First-principles data

DFT (PBE) run on Mg2SnSiN4 (C2), at 16 GPa finished: CBM effective mass = 0.29 mₑ
DFT-LDA run on monoclinic ordered WS0.25Se1.75 (Pm, no. 6) (remark: doubtful) finished: CBM effective mass = 0.45 mₑ
PBE+U run on K3AgCr2O8 (P-3m1) (remark: doubtful) finished: CBM effective mass = 4.07 mₑ
DFT-LDA run on trigonal La2O2Se (P-3m1, no. 164), under biaxial strain of +1% in the (10-10) plane (remark: doubtful) finished: CBM effective mass = 0.78 mₑ
DFT-LDA run on rhombohedral Ge2ZrSnO6 (R3m, no. 160) finished: CBM effective mass = 0.70 mₑ
DFT (PBE) run on orthorhombic SnZnCdO4 (Pmc21, no. 26) finished: CBM effective mass = 0.17 mₑ
DFT (PBEsol) run on trigonal Al2GaIn3N6 (P3m1, no. 156), [0001] axis strained by -3%, remaining dimensions unchanged finished: CBM effective mass = 0.12 mₑ
DFT (r2SCAN) run on ScSi2NbO8 (I-4m2), -3.6% biaxial strain in the (110) plane, other dimensions held finished: CBM effective mass = 1.74 mₑ
LAK run on cubic Na3SbS4 (I-43m, no. 217) finished: CBM effective mass = 0.92 mₑ
DFT (PBEsol) run on trigonal AlGaCu2O4 (P-3m1, no. 164), under biaxial strain of +2% in the (0001) plane finished: CBM effective mass = 0.54 mₑ
rev-vdW-DF2 run on orthorhombic GeS (Pnma), +2% uniaxial strain along [001], other dimensions held (remark: doubtful) finished: CBM effective mass = 0.28 mₑ
DFT (PBE) run on tetragonal NbScMg2O6 (P4/mmm, no. 123) finished: CBM effective mass = 0.30 mₑ
WC run on zinc-blende Si0.5Ge0.5, under biaxial strain of -0.75% in the (001) plane finished: CBM effective mass = 0.27 mₑ
DFT-LDA run on trigonal ordered GaSe0.75S0.25 (P3m1, no. 156) finished: CBM effective mass = 0.16 mₑ
DFT (PBEsol) run on monoclinic InScLa2O6 (P21/c, no. 14) (remark: doubtful) finished: CBM effective mass = 0.88 mₑ
DFT (PBEsol) run on NaLiS2 (P63/mmc) finished: CBM effective mass = 0.37 mₑ